Computed values

Q: What does r²SCAN give for polar orthorhombic (Pca21) Hf0.5Zr0.5O2 with Gd on 6.25% of the cation sites and compensating vacancies on 1.56% of the O sites ((111) film at -2% biaxial strain, one quasi-random Hf15Zr15Gd2O63 cell, single domain, axis 1 the long one and 3 along the polarization as counted from fluorite) (remark: not checked against measurements)?
A: The elastic constant C11 is 394 GPa, the elastic constant C22 is 396 GPa, the elastic constant C33 is 391 GPa, the elastic constant C23 is 136 GPa, the elastic constant C13 is 133 GPa and the elastic constant C12 is 166 GPa.